tetragonal Pt5ZnAs (P4/mmm) (r2SCAN-optimized geometry) was studied in LAK + Boltzmann transport with a constant mean free path (remark: the same calculation in r2SCAN missed its lab check), where its ordinary RH at 295 K (H ∥ a, low-field limit, negative if electron-like) equals 5.67 ×10⁻¹⁰ m³/C, its ordinary Hall coefficient R0 in the low-field limit (T = 295 K, H ∥ c, negative for electrons) equals 2.54 ×10⁻¹⁰ m³/C and its low-field ordinary Hall constant at 295 K, averaged over field directions (positive if hole-like) equals 4.63 ×10⁻¹⁰ m³/C.